DFT results

| Formula | Symmetry | System | Theory | Weiss temperature from linear-response exchange parameters [K] |
|---|---|---|---|---|
| CaMn2Si2 | I4/mmm | transition: Néel | PBE linear response | 1311 |